DFT results

Q: What does DFT (LDA) give for Gd–Sc co-doped polar o-phase Hf0.5Zr0.5O2 (Pca2_1) with Gd on 3.12% and Sc on 3.12% of cation sites, compensated by vacancies on 1.56% of O sites (0 GPa, Hf15Zr15GdScO63 quasirandom supercell, single configuration, single domain, 1-axis on the long axis, 3-axis on the polarization vector as defined from cubic fluorite) (remark: not checked against measurements)?
A: The stress-form piezoelectric constant (e33) is -1.55 C/m², the stress-form piezoelectric constant (e31) is -0.82 C/m², the stress-form piezoelectric constant (e32) is -1.56 C/m², the stress-form piezoelectric constant (e15) is -0.07 C/m² and the stress-form piezoelectric constant (e24) is 0.72 C/m².

Q: What does DFT (LDA) give for polar orthorhombic Hf0.5Zr0.5O2 (space group 29) with cation-site Sc at 6.25% and compensating O vacancies on 1.56% of the O sublattice ((111) film with εxx = εyy = -2% in the film plane, one quasirandom Hf15Zr15Sc2O63 supercell, monodomain, index 1 for the long axis, index 3 for the polarization direction relative to fluorite) (remark: not checked against measurements)?
A: The stress-form piezoelectric constant (e33) is -1.86 C/m², the stress-form piezoelectric constant (e31) is -0.56 C/m², the stress-form piezoelectric constant (e32) is -1.55 C/m², the stress-form piezoelectric constant (e15) is -0.04 C/m² and the stress-form piezoelectric constant (e24) is 0.79 C/m².

Q: What does DFT-r2SCAN give for polar orthorhombic (Pca21) HfO2 with Nd on 6.25% of the cation sites and compensating vacancies on 1.56% of the O sites ((111) film at +2% biaxial strain, one quasi-random Hf30Nd2O63 cell, single domain, axis 1 the long one and 3 along the polarization as counted from fluorite) (remark: not checked against measurements)?
A: The stress-form piezoelectric constant (e33) is -1.80 C/m², the stress-form piezoelectric constant (e31) is -3.54 C/m², the stress-form piezoelectric constant (e32) is -2.19 C/m², the stress-form piezoelectric constant (e15) is -0.63 C/m² and the stress-form piezoelectric constant (e24) is 0.55 C/m².

Task: estimate the DFT-HSE06 result for polar orthorhombic (Pca21) ZrO2 with Ni on 9.38% of the cation sites and compensating vacancies on 4.69% of the O sites (stress-free, one quasi-random Zr29Ni3O61 cell, single domain, axis 1 the long one and 3 along the polarization as counted from fluorite) (remark: not checked against measurements).
Answer: stress-form piezoelectric constant (e33) -0.67 C/m², stress-form piezoelectric constant (e31) -0.54 C/m², stress-form piezoelectric constant (e32) -1.28 C/m², stress-form piezoelectric constant (e15) 0.09 C/m² and stress-form piezoelectric constant (e24) 0.71 C/m²

Q: What does DFT-PBEsol give for wurtzite GaN with Zn on 8.33% of the cation sites and Zr on 8.33% of the cation sites ((0001) film at 0% biaxial strain, one quasi-random Ga40Zn4Zr4N48 cell, single domain) (remark: not checked against measurements)?
A: The stress-form piezoelectric constant (e33) is 1.19 C/m², the stress-form piezoelectric constant (e31) is -0.51 C/m², the stress-form piezoelectric constant (e15) is -0.29 C/m² and the thin-film piezoelectric stress constant e31,f (clamped) is -0.89 C/m².

Task: estimate the DFT-PBEsol result for polar orthorhombic (Pca21) HfO2 with Ce on 6.25% of the cation sites ((111) film with εxx = εyy = +1% in the film plane, one quasirandom Hf30Ce2O64 supercell, monodomain, index 1 for the long axis, index 3 for the polarization direction relative to fluorite) (remark: not checked against measurements).
Answer: stress-form piezoelectric constant (e33) -1.31 C/m², stress-form piezoelectric constant (e31) -1.80 C/m², stress-form piezoelectric constant (e32) -1.44 C/m², stress-form piezoelectric constant (e15) -0.26 C/m² and stress-form piezoelectric constant (e24) 0.68 C/m²

Q: What does DFT (LDA) give for wurtzite AlN co-doped with Ca (16.7% of cation sites) and Zr (16.7% of cation sites) ((0001) monodomain film, in-plane biaxial strain +2%, a single quasi-random Al32Ca8Zr8N48 configuration) (remark: not checked against measurements)?
A: The stress-form piezoelectric constant (e33) is 2.64 C/m², the stress-form piezoelectric constant (e31) is -0.63 C/m², the stress-form piezoelectric constant (e15) is -0.22 C/m² and the thin-film piezoelectric stress constant e31,f (clamped) is -2.43 C/m².

Q: What does DFT-HSE06 give for polar orthorhombic (Pca21) HfO2 with Gd on 3.12% of the cation sites and F on 1.56% of the anion sites (stress-free, one quasi-random Hf31GdO63F cell, single domain, axis 1 the long one and 3 along the polarization as counted from fluorite) (remark: not checked against measurements)?
A: The stress-form piezoelectric constant (e33) is -1.30 C/m², the stress-form piezoelectric constant (e31) is -1.85 C/m², the stress-form piezoelectric constant (e32) is -1.40 C/m², the stress-form piezoelectric constant (e15) is -0.31 C/m² and the stress-form piezoelectric constant (e24) is 0.53 C/m².

Task: estimate the r²SCAN+rVV10 result for wurtzite AlN co-doped with Mg (12.5% of cation sites) and Zr (12.5% of cation sites) (zero pressure, one Al36Mg6Zr6N48 SQS, single-domain state) (remark: not checked against measurements).
Answer: stress-form piezoelectric constant (e33) 2.44 C/m², stress-form piezoelectric constant (e31) -0.76 C/m², stress-form piezoelectric constant (e15) -0.28 C/m² and thin-film piezoelectric stress constant e31,f (clamped) -1.94 C/m²

Q: What does DFT-r2SCAN give for w-AlN:Sc with Sc at 16.7% of cation sites, filling adjacent (0001) cation layers successively (Al40Sc8N48 periodic cell, no epitaxial constraint, relaxed lattice, free of domain walls)?
A: The stress-form piezoelectric constant (e33) is 1.50 C/m², the stress-form piezoelectric constant (e31) is -0.53 C/m², the stress-form piezoelectric constant (e15) is -0.34 C/m² and the thin-film piezoelectric stress constant e31,f (clamped) is -1.09 C/m².

Q: What does DFT (LDA) give for wurtzite AlN with Ca on 8.33% of the cation sites and Si on 8.33% of the cation sites ((0001) film at -2% biaxial strain, one quasi-random Al40Ca4Si4N48 cell, single domain) (remark: not checked against measurements)?
A: The stress-form piezoelectric constant (e33) is 1.27 C/m², the stress-form piezoelectric constant (e31) is -0.67 C/m², the stress-form piezoelectric constant (e15) is -0.58 C/m² and the thin-film piezoelectric stress constant e31,f (clamped) is -1.08 C/m².

Q: What does DFT (LDA) give for wurtzite-type Al0.67Sc0.33N doped with silicon on 2.08% of the cation sites and carbon on 2.08% of the anion sites (zero pressure, one Al31Sc16SiCN47 SQS, single-domain state) (remark: not checked against measurements)?
A: The stress-form piezoelectric constant (e33) is 2.89 C/m², the stress-form piezoelectric constant (e31) is -0.85 C/m², the stress-form piezoelectric constant (e15) is -0.25 C/m² and the thin-film piezoelectric stress constant e31,f (clamped) is -3.01 C/m².

Q: What does DFT-r2SCAN give for polar orthorhombic (Pca21) HfO2 with Sn on 6.25% of the cation sites (stress-free, one quasi-random Hf30Sn2O64 cell, single domain, axis 1 the long one and 3 along the polarization as counted from fluorite) (remark: not checked against measurements)?
A: The stress-form piezoelectric constant (e33) is -1.62 C/m², the stress-form piezoelectric constant (e31) is -2.50 C/m², the stress-form piezoelectric constant (e32) is -1.66 C/m², the stress-form piezoelectric constant (e15) is -0.42 C/m² and the stress-form piezoelectric constant (e24) is 0.52 C/m².

Task: estimate the DFT-r2SCAN result for Y–Si co-doped polar o-phase ZrO2 (Pca2_1) with Y on 6.25% and Si on 3.12% of cation sites, compensated by vacancies on 1.56% of O sites (0 GPa, Zr29Y2SiO63 quasirandom supercell, single configuration, single domain, 1-axis on the long axis, 3-axis on the polarization vector as defined from cubic fluorite) (remark: not checked against measurements; functionals disagree widely).
Answer: stress-form piezoelectric constant (e33) -0.58 C/m²

Task: estimate the DFT-HSE06 result for HfO2 in the polar orthorhombic Pca2_1 structure doped with Sn at 6.25% of cation sites and containing uncompensated O vacancies at 1.56% of O sites (0 GPa, Hf30Sn2O63 quasirandom supercell, single configuration, single domain, 1-axis on the long axis, 3-axis on the polarization vector as defined from cubic fluorite) (remark: not checked against measurements).
Answer: stress-form piezoelectric constant (e33) -1.36 C/m², stress-form piezoelectric constant (e31) -2.35 C/m², stress-form piezoelectric constant (e32) -1.60 C/m², stress-form piezoelectric constant (e15) -0.41 C/m² and stress-form piezoelectric constant (e24) 0.48 C/m²

Task: estimate the DFT-HSE06 result for wurtzite AlN with P on 8.33% of the anion sites (stress-free, Al48P4N44 cell, single domain) (remark: not checked against measurements).
Answer: stress-form piezoelectric constant (e33) 1.54 C/m², stress-form piezoelectric constant (e31) -0.50 C/m², stress-form piezoelectric constant (e15) -0.29 C/m² and thin-film piezoelectric stress constant e31,f (clamped) -0.93 C/m²

Task: estimate the DFT-r2SCAN result for wurtzite GaN co-doped with Zn (8.33% of cation sites) and Si (8.33% of cation sites) (zero pressure, one Ga40Zn4Si4N48 SQS, single-domain state) (remark: not checked against measurements).
Answer: stress-form piezoelectric constant (e33) 0.67 C/m², stress-form piezoelectric constant (e31) -0.41 C/m², stress-form piezoelectric constant (e15) -0.27 C/m² and thin-film piezoelectric stress constant e31,f (clamped) -0.58 C/m²

Task: estimate the DFT-HSE06 result for wurtzite GaN co-doped with Sr (4.17% of cation sites) and Hf (4.17% of cation sites) (zero pressure, one Ga44Sr2Hf2N48 SQS, single-domain state) (remark: not checked against measurements).
Answer: stress-form piezoelectric constant (e33) 0.95 C/m², stress-form piezoelectric constant (e31) -0.42 C/m², stress-form piezoelectric constant (e15) -0.30 C/m² and thin-film piezoelectric stress constant e31,f (clamped) -0.71 C/m²

Q: What does DFT-r2SCAN give for polar orthorhombic (Pca21) Hf0.5Zr0.5O2 with Ce on 6.25% of the cation sites ((111) film at +3% biaxial strain, one quasi-random Hf15Zr15Ce2O64 cell, single domain, axis 1 the long one and 3 along the polarization as counted from fluorite) (remark: not checked against measurements)?
A: The stress-form piezoelectric constant (e33) is -2.47 C/m², the stress-form piezoelectric constant (e31) is -4.97 C/m², the stress-form piezoelectric constant (e32) is -3.08 C/m², the stress-form piezoelectric constant (e15) is -0.69 C/m² and the stress-form piezoelectric constant (e24) is 0.69 C/m².

Q: What does DFT (LDA) give for wurtzite-structure GaN with 33.3% of its cation sites occupied by Lu ((0001) monodomain film, in-plane biaxial strain 0%, a single quasi-random Ga32Lu16N48 configuration) (remark: not checked against measurements)?
A: The stress-form piezoelectric constant (e33) is 1.79 C/m², the stress-form piezoelectric constant (e31) is -0.59 C/m², the stress-form piezoelectric constant (e15) is -0.30 C/m² and the thin-film piezoelectric stress constant e31,f (clamped) is -1.59 C/m².

Task: estimate the DFT (LDA) result for wurtzite-structure GaN with 41.7% of its cation sites occupied by Sc (zero pressure, one Ga28Sc20N48 SQS, single-domain state) (remark: not checked against measurements).
Answer: stress-form piezoelectric constant (e33) 2.11 C/m², stress-form piezoelectric constant (e31) -0.61 C/m², stress-form piezoelectric constant (e15) -0.26 C/m² and thin-film piezoelectric stress constant e31,f (clamped) -2.06 C/m²

Q: What does r²SCAN+rVV10 give for wurtzite-structure GaN with 16.7% of its cation sites occupied by Lu ((0001) monodomain film, in-plane biaxial strain +2%, a single quasi-random Ga40Lu8N48 configuration) (remark: not checked against measurements)?
A: The stress-form piezoelectric constant (e33) is 1.71 C/m², the stress-form piezoelectric constant (e31) is -0.40 C/m², the stress-form piezoelectric constant (e15) is -0.19 C/m² and the thin-film piezoelectric stress constant e31,f (clamped) is -1.10 C/m².

Task: estimate the DFT-r2SCAN result for wurtzite-structure Al0.67Sc0.33N with 6.25% cation-site occupancy by titanium and 2.08% charge-compensating metal-site vacancies (zero pressure, one Al28Sc16Ti3N48 SQS, single-domain state) (remark: not checked against measurements).
Answer: stress-form piezoelectric constant (e33) 2.89 C/m², stress-form piezoelectric constant (e31) -0.73 C/m², stress-form piezoelectric constant (e15) -0.13 C/m² and thin-film piezoelectric stress constant e31,f (clamped) -2.94 C/m²

Q: What does r²SCAN+rVV10 give for hexagonal wurtzite Zn0.67Mg0.33O having Li on 4.17% of its cation sites and compensating vacancies on 2.08% of its O sites (zero pressure, one Zn30Mg16Li2O47 SQS, single-domain state) (remark: not checked against measurements)?
A: The stress-form piezoelectric constant (e33) is 1.49 C/m², the stress-form piezoelectric constant (e31) is -0.63 C/m², the stress-form piezoelectric constant (e15) is -0.45 C/m² and the thin-film piezoelectric stress constant e31,f (clamped) is -1.49 C/m².